HISS gives orthorhombic As₃Ga₂In (Pmm2) a calculated band-gap energy of 1.17 eV.

DFT (r2SCAN) gives Rb2ZrBr5I (I4mm) an enthalpy of formation of -1.92 eV per atom.